Calculated properties

When dicarbonyl(cyclopentadienyl)cobalt adsorbed on amorphous HfO2 with 6.7 OH per nm² (1.19 nm² cell) is calculated with ωB97M-V//r²SCAN+rVV10 (remark: not checked against measurements; one patch of a glass that a learned potential made), the molecular adsorption energy (negative if bound) is -1.01 eV. We ran HSE06-D3(BJ)//r²SCAN+rVV10 on H2 adsorbed on β-Si3N4(0001) with 6.0 OH and 6.0 NH per nm², carrying the product of O-H* + MoCp2H2 → O-MoH(C5H5)2* + H2 (1.50 nm² cell) (remark: not checked against measurements; the slab has a lower form) and found that its molecular adsorption energy (negative if bound) is -0.09 eV.